Within r2SCAN, ZnInGaSe2S2 (C2) is found to have a G-modulus of 23.4 GPa, a Young's modulus (Y) of 59.2 GPa, a Poisson coefficient of 0.26, a density of 4.59 g/cm^3, a B of 41.8 GPa and a universal elastic anisotropy (A_U) of 1.0.

Ba2FeInO5 (Cmc21) was studied in r²SCAN+U, where its m_e*[010] equals 0.64 m0, its m_e* along a equals 1.0 m0 and its electron effective mass along c equals 1.3 m0.

Ti6Ni7Al16 (Fm-3m) was studied in r2SCAN, where its imaginary part of the interband dielectric function at 0.5 eV equals 57, its imaginary part of the interband dielectric function at 0.75 eV equals 36, its imaginary part of the interband dielectric function at 1 eV equals 32, its imaginary part of the interband dielectric function at 1.25 eV equals 31, its imaginary part of the interband dielectric function at 1.5 eV equals 27 and its imaginary part of the interband dielectric function at 2 eV equals 27.

Within r2SCAN, MgRh2Sb (I4/mmm, tetragonal) is found to have an imaginary part of the interband dielectric function at 3 eV of 13 and an imaginary part of the interband dielectric function at 5 eV of 6.0.

Ni2ZnGa (P4/mmm, tetragonal) was studied in r2SCAN, where its Fermi-level DOS projected onto Ni 3d orbitals (per eV per Ni atom) equals 0.64, its Fermi-level DOS projected onto Zn 3d orbitals (per eV per Zn atom) equals 0.011, its Fermi-level DOS projected onto Ga 4s orbitals (per eV per Ga atom) equals 0.054 and its Fermi-level DOS projected onto Ga 4p orbitals (per eV per Ga atom) equals 0.28.

Within r2SCAN, GdBi3V4O16 (C222, orthorhombic) is found to have a formation energy per atom of -2.40 eV/atom.

Within r²SCAN+rVV10, TbNpPo4 (Imm2, orthorhombic) is found to have a mean Bader basin volume V_Bader of Tb of 19.0 Å³, a mean Bader basin volume V_Bader of Np of 23.6 Å³ and a mean Bader basin volume V_Bader of Po of 39.7 Å³.

Ni3PtSi2 (P4mm, tetragonal) was studied in r2SCAN, where its Fermi-level DOS projected onto Ni 3d orbitals (per eV per Ni atom) equals 0.17, its Fermi-level DOS projected onto Pt 5d orbitals (per eV per Pt atom) equals 0.065 and its Fermi-level DOS projected onto Si 3p orbitals (per eV per Si atom) equals 0.12.

Sr3CeTh2N6 (C2/m, monoclinic) was studied in r2SCAN, where its mean Bader basin volume V_Bader of Sr equals 17.9 Å³, its mean Bader basin volume V_Bader of Ce equals 17.3 Å³, its mean Bader basin volume V_Bader of Th equals 19.4 Å³ and its mean Bader basin volume V_Bader of N equals 17.5 Å³.

Within r²SCAN+U, Ba3CoO4 (C2/c, monoclinic) is found to have a paramagnetic Curie temperature θ_p of 6.0 K.

UAu2In (Fm-3m, cubic) was studied in r2SCAN, where its Fermi-level DOS projected onto U 6d orbitals (per eV per U atom) equals 0.63, its Fermi-level DOS projected onto U 5f orbitals (per eV per U atom) equals 0.95, its Fermi-level DOS projected onto Au 5d orbitals (per eV per Au atom) equals 0.094, its Fermi-level DOS projected onto In 5s orbitals (per eV per In atom) equals 0.020 and its Fermi-level DOS projected onto In 5p orbitals (per eV per In atom) equals 0.35.

NaIn2I3 (Immm, orthorhombic) was studied in r²SCAN+rVV10, where its convex hull distance ΔE_hull equals 52 meV atom⁻¹, its cohesive energy per atom equals 2.58 eV/atom, its density equals 4.57 g/cm^3 and its formation energy per atom including spin-orbit coupling equals -0.771 eV/atom.

Within r²SCAN+rVV10, Rb3SmP2S8 (P21, monoclinic) is found to have a m_e*[010] of 0.48 m0, an effective mass of conduction electrons along a direction inclined 15° to the reciprocal lattice vector a* of 1.6 m0 and an electron effective mass in a direction tilted 15 degrees from the c axis of 2.2 m0.

C8H6Br2Cl2CuN4 (P21/c) was studied in r²SCAN+rVV10, where its shortest C–H bond length equals 1.08 Å, its shortest C–N bond length equals 1.32 Å, its shortest C–Cl bond length equals 1.73 Å, its shortest Cu–N bond length equals 2.03 Å and its shortest Cu–Br bond length equals 2.42 Å.

Within r2SCAN, Y2Pt9Al (Cmmm, orthorhombic) is found to have an unscreened plasma frequency of 4.06 eV, a Fermi-surface rms average of v_F of 4.77 ×10⁵ m/s, a resistivity–mean free path product (ρλ) of 15.1 ×10⁻¹⁶ Ω m², a minimum unscreened plasma frequency of 3.93 eV, a Drude plasma energy (maximum over directions) of 4.23 eV and a ρλ product along the best axis of 13.9 ×10⁻¹⁶ Ω m².

Within r2SCAN, Zr2Co3Pt (R-3m, rhombohedral) is found to have an average interband dielectric loss factor ε″ over the 800–2500 nm band of 49.

HgTl2Te (R-3m, rhombohedral) was studied in r²SCAN+rVV10, where its DOS-weighted average of E − E_VBM over occupied Te 5s states equals -10.88 eV, its Te 5p PDOS per atom integrated over occupied states equals 4.3 and its DOS-weighted average of E − E_VBM over occupied Te 5p states equals -2.18 eV.

Sm2Mo4O15 (P-1, triclinic) was studied in r²SCAN shifted to the HSE06 gap, where its refractive index at 589 nm in a direction 58° from the b axis equals 2.06, its 589 nm refractive index for polarization 25° off the c-axis equals 2.10 and its refractive index for 589 nm light polarised at an angle of 26° to the a-axis equals 2.12.

ordered Mg0.25Zn0.75 (P63/mmc, hexagonal) was studied in r2SCAN, where its electric field gradient (EFG) V_zz at magnesium nuclei equals -0.41 ×10²¹ V/m², its η_Q(Mg) equals 0.00, its magnitude of e²qQ/h at the Mg site equals 1.97 MHz and its position of the highest-frequency peak in the magnesium NQR spectrum equals 0.592 MHz.

KRaSiO3(OH) (P21, monoclinic) was studied in r2SCAN, where its average volume per atom equals 15.9 A^3/atom.

Within r2SCAN, Ca4Cu3Zn2P5 (P63/mmc) is found to have a r²SCAN energy gap without spin-orbit interaction of 0.10 eV.

Within r²SCAN shifted to the HSE06 gap, AgC4PN4F2 (Pbcm, orthorhombic) is found to have a refractive index in the long-wavelength limit of 1.60, an electronic part of the relative permittivity (ε_el) of 2.55, a 589 nm refractive index of 1.62, a double refraction at long wavelengths of 0.072, an optical anisotropy Δn (589 nm) of 0.077 and an Abbe number V_d of 35.

Within r²SCAN+rVV10, RbAuTe (Pmma, orthorhombic) is found to have a Te 5p PDOS per atom integrated over occupied states of 4.8 and a DOS-weighted average of E − E_VBM over occupied Te 5p states of -2.12 eV.

NiCu2Zn5 (I4/mmm, tetragonal) was studied in r2SCAN (remark: metallic, and in good metals electrons carry most of the heat), where its Pugh's ratio B/G equals 3.24, its speed of longitudinal sound waves equals 4.72 km s⁻¹, its transverse sound velocity equals 2.21 km s⁻¹, its mean acoustic wave velocity equals 2.48 km s⁻¹, its Θ_D equals 319 K and its minimum lattice contribution to the thermal conductivity equals 0.94 W/(m K).